First-principles data

amorphous InGaZnO4 (cooled at 3 K/ps), Zn atom (bonded to 5 O; to 4 O without the defect; 2.82 Å from the defect) at interstitial H (charge +1; as a hydroxyl; nearest metals Ga at 2.5 Å, Zn at 2.7 Å, Zn at 2.7 Å, In at 2.8 Å and Zn at 2.8 Å); LAK on r2SCAN geometries (remark: such values missed their lab check; a learned potential made the glass); ⁶⁷Zn quadrupolar coupling constant C_Q: 33.6 MHz